{"compound": "Fe7Pt6Pd", "space_group": "No. 123", "method": "LDA", "density of states within about 0.4 eV of the Fermi level [states/eV per atom]": 0.830, "spin polarisation near the Fermi level [%]": -32.36, "largest spin moment on one atom [μB]": 2.879}
{"compound": "Ca4YIn5", "space_group": "No. 123", "system": "(110) facet, d_slab = 8.0 Å", "method": "HISS", "remark": "doubtful: the cells may differ in a second way, such as a distortion that only some of them made, so their differences needn't come from the stated change", "work function [eV]": 3.66}
{"compound": "TiCrCo2", "space_group": "No. 123", "system": "Ti_Co× defect, 32-atom simulation cell", "method": "r²SCAN", "remark": "doubtful", "density of states within about 0.4 eV of the Fermi level [states/eV per atom]": 0.498, "spin polarisation near the Fermi level [%]": 40.85, "net spin moment of the cell [μB]": 31.65, "largest spin moment on one atom [μB]": 2.488}
{"compound": "CdZn4Se2Te3", "space_group": "No. 8", "system": "Bi_Te defect (next to 3 Cd and 1 Zn), 1 of 9 replaced", "method": "r2SCAN+rVV10", "remark": "doubtful: it includes the strain energy of another functional's geometry", "substitution energy [eV]": 1.92}
{"compound": "SrPd2Bi", "space_group": "Pmmn", "method": "r2SCAN+SOC", "density of states within about 0.4 eV of the Fermi level [states/eV per atom]": 0.474}
{"compound": "In2Si2O7", "space_group": "Fd-3m", "system": "Ge substituting for Si, 1 in 8", "method": "r²SCAN", "substitution energy [eV]": 3.09}
{"compound": "CaIrSn3", "space_group": "No. 107", "system": "Ir_Ca× defect, vs. pure elements, 25 atoms/cell", "method": "r2SCAN+SOC", "remark": "doubtful: it includes the strain energy of another functional's geometry", "defect formation energy [eV]": 3.22}
{"compound": "TiSnS4", "space_group": "No. 164", "system": "Va_S× defect (site 1 of 4), vs. pure elements, 36 atoms/cell", "method": "r²SCAN", "remark": "doubtful: it includes the strain energy of another functional's geometry", "defect formation energy [eV]": 1.71}
{"compound": "UPS", "space_group": "No. 129", "experiment": "ordered moment 1.6 μB (ZrSiS type, for U)", "method": "LDA", "density of states within about 0.4 eV of the Fermi level [states/eV per atom]": 1.725, "spin polarisation near the Fermi level [%]": 47.98, "largest spin moment on one atom [μB]": 1.686}
{"compound": "Si2SSe3", "space_group": "No. 8", "system": "Sb_Se defect (site 3 of 3), 1 of 18 replaced", "method": "HSE06+D3", "computed widest gap near the Fermi level [eV]": 1.604, "computed gap between filled and empty levels [eV]": 1.604, "net spin moment of the cell [μB]": 1, "largest spin moment on one atom [μB]": 0.524}
{"compound": "CsRb2IrO4", "space_group": "No. 119", "system": "Va_O× defect, 32-atom simulation cell", "method": "r²SCAN", "remark": "doubtful", "net spin moment of the cell [μB]": 6}
{"compound": "Cr3Si-type triniobium aluminide", "method": "MS0", "volume [Å³ per atom]": 17.2}
{"compound": "Al8Si", "space_group": "I4/mmm", "system": "(101) surface, 7.2 Å film", "method": "HSE12", "computed band gap [eV]": 0.00}
{"compound": "Ca3Pd2Au", "space_group": "No. 123", "system": "(110) facet, d_slab = 9.9 Å", "method": "HSE", "remark": "doubtful", "density of states within about 0.2 eV of the Fermi level [states/eV per atom]": 0.246}
{"compound": "B8 aluminum arsenide", "system": "Bi-for-Al substitution, 6.25% Bi doping", "method": "r²SCAN", "lattice constant a [Å]": 3.788, "lattice constant c [Å]": 6.038, "mean distance from the doped site to its 6 nearest neighbours [Å]": 2.823, "change in volume per atom [%]": 3.702}
{"compound": "PtNiAl2", "space_group": "No. 225", "system": "(110) facet, d_slab = 6.3 Å", "method": "HSE", "density of states within about 0.2 eV of the Fermi level [states/eV per atom]": 0.316}
{"compound": "HfZr5FeNi", "space_group": "No. 42", "method": "GGA-PBEsol", "density [g/cm³]": 8.322, "mean distance to the nearest neighbour [Å]": 2.824, "mean distance from Hf to its 4 nearest neighbours [Å]": 3.086, "mean distance from Zr to its 4 nearest neighbours [Å]": 2.808}
{"compound": "Ag4TeS5", "space_group": "I4/m", "method": "LDA (VWN)", "computed band gap [eV]": 0.00}
{"compound": "hexagonal pentatitanium trisilicide", "system": "Al_Si defect, 1 of 18 replaced", "method": "LDA", "remark": "doubtful: it includes the strain energy of another functional's geometry", "substitution energy [eV]": 1.59}
{"compound": "ScV4Ru5", "space_group": "No. 123", "system": "(110) facet, d_slab = 4.2 Å", "method": "HISS", "remark": "doubtful: it includes the strain energy of another functional's geometry", "surface energy [J/m²]": 2.46}
{"compound": "VCrRuGa", "space_group": "No. 216", "system": "(110) facet, d_slab = 4.2 Å", "method": "SCAN+rVV10", "remark": "doubtful: it includes the strain energy of another functional's geometry", "surface energy [J/m²]": 2.41}
{"compound": "YScRuAg", "space_group": "No. 99", "system": "(110) facet, d_slab = 4.7 Å", "method": "r2SCAN+rVV10", "computed band gap [eV]": 0.00}
{"compound": "A15 Cr3Rh", "system": "Ca_Cr defect, 1 of 24 replaced", "method": "GGA-PBEsol", "remark": "doubtful: the cells may differ in a second way, such as a distortion that only some of them made, so their differences needn't come from the stated change", "substitution energy [eV]": 3.10}
{"compound": "In3Al2P5", "space_group": "No. 12", "system": "Zn_Al defect, 1 of 6 replaced", "method": "vdW-DF2", "density of states within about 0.4 eV of the Fermi level [states/eV per atom]": 0.469}
{"compound": "Au2Ag", "space_group": "Pnma", "system": "(100) surface, 8.7 Å film", "method": "r²SCAN", "surface energy [J/m²]": 1.11}
{"compound": "ZrPdAg", "space_group": "P63/mmc", "system": "neutral Pd-on-Zr antisite, 36-atom cell, from the pure elements", "method": "GGA-PBEsol", "remark": "doubtful: the cell's symmetry or starting geometry may have kept it from a lower structure", "defect formation energy [eV]": 1.19}
{"compound": "akimotoite (magnesium metasilicate)", "space_group": "No. 148", "system": "Hf_Mg defect, 1 of 14 replaced", "method": "WC", "remark": "doubtful: differences from other cells or methods may come from unequal k-meshes, smearings or other settings", "largest spin moment on one atom [μB]": 1.201}
{"compound": "PtPd4", "space_group": "I4/m", "system": "(110) surface, 8.7 Å film", "method": "HSE12s", "density of states within about 0.2 eV of the Fermi level [states/eV per atom]": 1.042}
{"compound": "MnRu2As", "space_group": "No. 225", "method": "PET-OMat-S (machine-learned potential)", "longitudinal speed of sound in a polycrystal [km/s]": 5.436, "transverse speed of sound in a polycrystal [km/s]": 2.748, "elastic Debye temperature [K]": 382.4}
{"compound": "Sc2CoAl3", "space_group": "P63/mmc", "system": "(10-10) surface, 9.1 Å film", "method": "EV93", "work function [eV]": 3.23}
{"compound": "Ba4AsSe2", "space_group": "No. 11", "system": "Se_As× defect, vs. pure elements, 28 atoms/cell", "method": "GGA-PBEsol", "defect formation energy [eV]": -1.04}
{"compound": "V11Mo", "space_group": "No. 71", "method": "r²SCAN", "lattice constant a [Å]": 4.218, "lattice constant b [Å]": 5.991, "lattice constant c [Å]": 12.76}